First-principles data

orthorhombic NbPd3Au5 (Imm2) by PET-OMAD-S (machine-learned potential) → polycrystalline transverse sound velocity 1.697 km s⁻¹, elastic Debye temperature θD 226.0 K
cubic Sc4C3 (I-43d), Nb substituting for Sc (Nb_Sc), 1-in-16 replacement by PBEsol+SOC → calculated energy gap between occupied and unoccupied states 0.000 eV
tetragonal Sr2Au4AgSn3 (P-4m2) by WC → density of states N(E) averaged over approximately EF ± 0.4 eV 0.381 states/eV per atom
trigonal Nb3MoCo8 (P3m1) by DFT (r2SCAN) → density of states N(E) averaged over approximately EF ± 0.4 eV 1.111 states/eV per atom, near-EF spin polarization -26.88 %, maximum site-projected spin moment 1.820 Bohr magnetons
orthorhombic In6NPSb4 (Pmm2), neutral In vacancy (V_In) (next to 2 N), calculated in a cell of 24 atoms by DFT (r2SCAN) → density of states N(E) averaged over approximately EF ± 0.4 eV 0.277 states/eV per atom
tetragonal IrCoSi (P4/nmm) by DFT (r2SCAN) → cell length a 3.537 angstrom, c-axis length 5.833 angstrom
orthorhombic CaAg2 (Imma), Y substituting for Ca (Y_Ca), 1-in-8 replacement by DFT (LDA) (remark: doubtful: it includes the strain energy of another functional's geometry) → ΔE_sub -0.02 eV
orthorhombic La4HF3Cl8 (Imm2) by HSE06+D3 → V/N 24.2 Å³/atom
trigonal In2AlP2As (P3m1), Cd substituting for In (Cd_In) (site 1 of 4), 1-in-16 replacement by DFT-PBEsol (remark: doubtful: the moment doesn't fit the electron count, so bands are partly filled on this k-mesh) → total spin magnetic moment of the cell 0.525 Bohr magnetons, maximum site-projected spin moment 0.052 Bohr magnetons
rhombohedral MgLaPd2 (R-3m), (10-10) slab, slab thickness = 7.8 Å by optB88-vdW → density of states N(E) averaged over approximately EF ± 0.2 eV 0.484 states/eV per atom
rhombohedral BaRhPt2Ga4 (R-3m) by MACE-MPA-0 (machine-learned potential) (remark: without LO-TO splitting) → top zone-centre optical mode 174 cm-1
Fr3KBr4 (Cmmm) by hybrid DFT (HSE06) → calculated Eg 4.92 eV
monoclinic YPt2In (P2_1/m) by MS-B86bl (remark: doubtful) → density of states N(E) averaged over approximately EF ± 0.2 eV 0.504 states/eV per atom
BeCd2HgTe4 (I-42m) by MACE-MPA-0 (machine-learned potential) → enthalpy of formation -0.37 eV per atom
cubic Sc6Al2O (Fm-3m), S substituting for O (S_O), 1-in-4 replacement by DFT (r2SCAN) → density of states N(E) averaged over approximately EF ± 0.4 eV 0.952 states/eV per atom
orthorhombic Ca2AgN (Cmcm), (001) slab, slab thickness = 4.9 Å by DFT (r2SCAN) → mean distance to the closest neighbouring atom 2.499 angstrom, film thickness (nucleus to nucleus) 2.510 angstrom, separation of the closest pair of atoms 2.344 angstrom
rhombohedral ZnBi2MnO6 (R3), Al substituting for Zn (Al_Zn), 1-in-4 replacement by DFT (r2SCAN) → calculated maximum bandgap in the neighbourhood of the Fermi energy 0.892 eV, calculated energy gap between occupied and unoccupied states 0.892 eV
rhombohedral Ti2InN (R3m) by DFT (r2SCAN) → cell length a 3.059 angstrom, c-axis length 21.19 angstrom
rhombohedral K3Ag3Sb2 (R-3m), neutral Ag vacancy (V_Ag), 32-atom supercell, referenced to the pure elements by DFT (LDA) (remark: doubtful: it includes the strain energy of another functional's geometry) → formation enthalpy 0.99 eV
wurtzite MgTe, Ge substituting for Te (Ge_Te), 1-in-18 replacement by r2SCAN+rVV10 → total spin magnetic moment of the cell 2 Bohr magnetons, maximum site-projected spin moment 0.696 Bohr magnetons
monoclinic ScCu5Ga7 (Cm), Al substituting for Ga (Al_Ga) (next to 4 Cu, 9 Ga and 1 Sc), 1-in-14 replacement by DFT-PBEsol → ΔE_sub -0.05 eV
monoclinic Ba2GaTe4 (P2_1/m) by MS0 (remark: doubtful) → density of states N(E) averaged over approximately EF ± 0.4 eV 0.030 states/eV per atom
trigonal Ge2SSe (P3m1), Cl substituting for S (Cl_S) (site 1 of 3), 1-in-12 replacement by N12 (remark: doubtful: it includes the strain energy of another functional's geometry) → ΔE_sub 0.26 eV
Zr4C2TeSe (P-6m2), (11-20) surface, 5.2 Å film by DFT (r2SCAN) → work function Φ 3.74 eV